TaVCrRu in F-43m, #216 was studied in r2SCAN, where its Ru 4d PDOS per atom integrated over occupied states equals 7.2 and its Ru 4d-band center vs. E<sub>F</sub> (occupied states) equals -3.67 eV.
CeFeSb<sub>2</sub> in C2/m, #12 was studied in r2SCAN, where its Ce 5d PDOS per atom integrated over occupied states equals 2.3, its Ce 5d-band center vs. E<sub>F</sub> (occupied states) equals -2.60 eV, its Ce 4f PDOS per atom integrated over occupied states equals 1.2, its Ce 4f-band center vs. E<sub>F</sub> (occupied states) equals -0.34 eV, its Fe 3d PDOS per atom integrated over occupied states equals 6.7 and its Fe 3d-band center vs. E<sub>F</sub> (occupied states) equals -2.83 eV.
neptunium(VI) oxide in I4/mcm, #140 was studied in r2SCAN+U, where its Np 6d PDOS per atom integrated over occupied states equals 1.5, its mean energy of the filled neptunium 6d states measured from the valence band edge equals -3.13 eV, its Np 5f PDOS per atom integrated over occupied states equals 3.6, its mean energy of the filled neptunium 5f states measured from the valence band edge equals -1.38 eV, its O 2p PDOS per atom integrated over occupied states equals 4.4 and its mean energy of the filled oxygen 2p states measured from the valence band edge equals -2.23 eV.
BaAg<sub>10</sub>In<sub>2</sub> in Fmmm, #69 was studied in r2SCAN, where its Ba 5p PDOS per atom integrated over occupied states equals 6.0, its Ba 5p-band center vs. E<sub>F</sub> (occupied states) equals -13.91 eV, its Ag 4d PDOS per atom integrated over occupied states equals 9.9, its Ag 4d-band center vs. E<sub>F</sub> (occupied states) equals -4.91 eV, its In 5s PDOS per atom integrated over occupied states equals 1.3 and its In 5s-band center vs. E<sub>F</sub> (occupied states) equals -6.14 eV.
YPdAl<sub>11</sub> in C2/m, #12 was studied in r2SCAN, where its Y 4d PDOS per atom integrated over occupied states equals 2.2, its Y 4d-band center vs. E<sub>F</sub> (occupied states) equals -2.61 eV, its Pd 4d PDOS per atom integrated over occupied states equals 9.3, its Pd 4d-band center vs. E<sub>F</sub> (occupied states) equals -4.73 eV, its Al 3p PDOS per atom integrated over occupied states equals 2.1 and its Al 3p-band center vs. E<sub>F</sub> (occupied states) equals -4.41 eV.
Ti<sub>2</sub>FePdCu<sub>2</sub>Al<sub>2</sub> in P-4m2, #115 was studied in r2SCAN, where its Ti 3d PDOS per atom integrated over occupied states equals 2.9, its Ti 3d-band center vs. E<sub>F</sub> (occupied states) equals -2.00 eV, its Fe 3d PDOS per atom integrated over occupied states equals 6.9, its Fe 3d-band center vs. E<sub>F</sub> (occupied states) equals -1.86 eV, its Pd 4d PDOS per atom integrated over occupied states equals 9.3 and its Pd 4d-band center vs. E<sub>F</sub> (occupied states) equals -4.07 eV.
La3Ag2Zn2Si4 in Immm was studied in r2SCAN, where its Zn 3d PDOS per atom integrated over occupied states equals 9.9, its Zn 3d-band center vs. E<sub>F</sub> (occupied states) equals -7.60 eV, its Si 3p PDOS per atom integrated over occupied states equals 3.3 and its Si 3p-band center vs. E<sub>F</sub> (occupied states) equals -2.66 eV.
Within r2SCAN+U, Ca2CrF6 in P42/mnm is found to have a Cr 3d PDOS per atom integrated over occupied states of 4.3, a mean energy of the filled chromium 3d states measured from the valence band edge of -1.83 eV, a F 2p PDOS per atom integrated over occupied states of 5.8 and a mean energy of the filled fluorine 2p states measured from the valence band edge of -6.07 eV.
RbHg2InS4 in I222 was studied in r2SCAN+rVV10, where its In 5p PDOS per atom integrated over occupied states equals 1.6, its S 3p PDOS per atom integrated over occupied states equals 4.9 and its mean energy of the filled sulfur 3p states measured from the valence band edge equals -1.46 eV.
ScTi<sub>2</sub>NiIr<sub>2</sub>Al<sub>3</sub> in Amm2, #38 was studied in r2SCAN, where its Ir 5d PDOS per atom integrated over occupied states equals 8.0, its Ir 5d-band center vs. E<sub>F</sub> (occupied states) equals -3.20 eV, its Al 3p PDOS per atom integrated over occupied states equals 2.4 and its Al 3p-band center vs. E<sub>F</sub> (occupied states) equals -3.20 eV.
Within r2SCAN, Ca<sub>8</sub>RhZn<sub>2</sub> in C2/m, #12 is found to have a Rh 4d PDOS per atom integrated over occupied states of 9.1, a Rh 4d-band center vs. E<sub>F</sub> (occupied states) of -1.81 eV, a Zn 3d PDOS per atom integrated over occupied states of 10 and a Zn 3d-band center vs. E<sub>F</sub> (occupied states) of -7.03 eV.
Ag<sub>3</sub>VF<sub>8</sub> in C222, #21 was studied in r2SCAN, where its Ag 4d PDOS per atom integrated over occupied states equals 9.8, its mean energy of the filled silver 4d states measured from the valence band edge equals -1.66 eV, its V 3d PDOS per atom integrated over occupied states equals 2.7, its mean energy of the filled vanadium 3d states measured from the valence band edge equals -6.01 eV, its F 2p PDOS per atom integrated over occupied states equals 5.6 and its mean energy of the filled fluorine 2p states measured from the valence band edge equals -4.90 eV.
C12H34Cl6O14Tb2 in P-1 was studied in r2SCAN+rVV10, where its Tb 5d PDOS per atom integrated over occupied states equals 1.2, its mean energy of the filled terbium 5d states measured from the valence band edge equals -2.88 eV, its H 1s PDOS per atom integrated over occupied states equals 0.5, its mean energy of the filled hydrogen 1s states measured from the valence band edge equals -5.25 eV, its C 2p PDOS per atom integrated over occupied states equals 2.6 and its mean energy of the filled carbon 2p states measured from the valence band edge equals -4.94 eV.
Ti2Pd2GaBi in I-42d was studied in r2SCAN, where its Ga 4p PDOS per atom integrated over occupied states equals 2.6, its mean energy of the filled gallium 4p states measured from the valence band edge equals -2.08 eV, its Bi 6s PDOS per atom integrated over occupied states equals 1.7, its mean energy of the filled bismuth 6s states measured from the valence band edge equals -11.66 eV, its Bi 6p PDOS per atom integrated over occupied states equals 3.7 and its mean energy of the filled bismuth 6p states measured from the valence band edge equals -3.30 eV.
Within r2SCAN+rVV10, C<sub>16</sub>H<sub>13</sub>N<sub>3</sub>O<sub>4</sub>S<sub>2</sub> in P-1, #2 is found to have a C 2p PDOS per atom integrated over occupied states of 2.8, a mean energy of the filled carbon 2p states measured from the valence band edge of -4.43 eV, a H 1s PDOS per atom integrated over occupied states of 0.7, a mean energy of the filled hydrogen 1s states measured from the valence band edge of -5.00 eV, an O 2p PDOS per atom integrated over occupied states of 4.8 and a mean energy of the filled oxygen 2p states measured from the valence band edge of -3.10 eV.
Within r2SCAN, Y<sub>2</sub>InAl in Amm2, #38 is found to have an Al 3p PDOS per atom integrated over occupied states of 2.4 and an Al 3p-band center vs. E<sub>F</sub> (occupied states) of -1.68 eV.
CsRb<sub>3</sub>Na<sub>2</sub>I<sub>6</sub> in C2/m, #12 was studied in r2SCAN+rVV10, where its Cs 5p PDOS per atom integrated over occupied states equals 6.0, its mean energy of the filled cesium 5p states measured from the valence band edge equals -6.86 eV, its Rb 4p PDOS per atom integrated over occupied states equals 6.0, its mean energy of the filled rubidium 4p states measured from the valence band edge equals -9.58 eV, its I 5p PDOS per atom integrated over occupied states equals 5.7 and its mean energy of the filled iodine 5p states measured from the valence band edge equals -0.59 eV.
Within r2SCAN+rVV10, Bi<sub>9</sub>I<sub>2</sub> in P2<sub>1</sub>/m, #11 is found to have a Bi 6s PDOS per atom integrated over occupied states of 1.9, a Bi 6s-band center vs. E<sub>F</sub> (occupied states) of -10.47 eV, a Bi 6p PDOS per atom integrated over occupied states of 3.0, a Bi 6p-band center vs. E<sub>F</sub> (occupied states) of -2.26 eV, an I 5p PDOS per atom integrated over occupied states of 5.3 and an I 5p-band center vs. E<sub>F</sub> (occupied states) of -2.56 eV.
scandium in R-3m, #166 was studied in r2SCAN, where its Sc 3d PDOS per atom integrated over occupied states equals 1.9 and its Sc 3d-band center vs. E<sub>F</sub> (occupied states) equals -0.91 eV.
Within r2SCAN, hexagonal perovskite RbMgH3 in P63/mmc is found to have a Rb 4p PDOS per atom integrated over occupied states of 6.0, a mean energy of the filled rubidium 4p states measured from the valence band edge of -10.03 eV, a H 1s PDOS per atom integrated over occupied states of 1.7 and a mean energy of the filled hydrogen 1s states measured from the valence band edge of -1.69 eV.
Within r2SCAN, Sr2RhCu3Sb4 in P-4m2 is found to have a Rh 4d PDOS per atom integrated over occupied states of 8.6, a Rh 4d-band center vs. E<sub>F</sub> (occupied states) of -2.17 eV, a Cu 3d PDOS per atom integrated over occupied states of 9.8, a Cu 3d-band center vs. E<sub>F</sub> (occupied states) of -3.37 eV, a Sb 5s PDOS per atom integrated over occupied states of 1.7 and a Sb 5s-band center vs. E<sub>F</sub> (occupied states) of -9.77 eV.
Within r2SCAN, Ta<sub>6</sub>W in C2/m, #12 is found to have a Ta 5d PDOS per atom integrated over occupied states of 4.0, a Ta 5d-band center vs. E<sub>F</sub> (occupied states) of -1.82 eV, a W 5d PDOS per atom integrated over occupied states of 5.0 and a W 5d-band center vs. E<sub>F</sub> (occupied states) of -2.01 eV.
Cu<sub>6</sub>NiGeS<sub>8</sub> in F-43m, #216 was studied in r2SCAN, where its Ge 4p PDOS per atom integrated over occupied states equals 2.2, its S 3p PDOS per atom integrated over occupied states equals 4.8 and its S 3p-band center vs. E<sub>F</sub> (occupied states) equals -3.91 eV.
Within r2SCAN, Ag6NbF12 in R-3 is found to have an Ag 4d PDOS per atom integrated over occupied states of 9.8, an Ag 4d-band center vs. E<sub>F</sub> (occupied states) of -1.43 eV, a Nb 4d PDOS per atom integrated over occupied states of 2.2, a Nb 4d-band center vs. E<sub>F</sub> (occupied states) of -7.01 eV, a F 2p PDOS per atom integrated over occupied states of 5.6 and a F 2p-band center vs. E<sub>F</sub> (occupied states) of -4.77 eV.